wurtzite zinc oxide, zinc-site rhodium (Rh_Zn), charge +1, spin 1, about C3v symmetry, nucleus: Zn with 4 O at 1.96 to 1.97 Å, 3.34 Å from the atom with the most spin, mean of 6 alike by PBEsol on HSE06 geometries → C_Q(⁶⁷Zn) 6.78 MHz, site spin magnetisation (Voronoi-cell integration) 0.013 electrons
hexagonal gallium nitride, manganese–zinc defect pair (Mn_Ga–Zn_Ga), charge -1, spin 2, about Cs symmetry, nucleus: Zn with 4 N at 2.02 to 2.09 Å, part of the defect, 3.11 Å from the atom with the most spin by PBEsol on HSE06 geometries → C_Q(⁶⁷Zn) 10.4 MHz, site spin magnetisation (Voronoi-cell integration) 0.002 electrons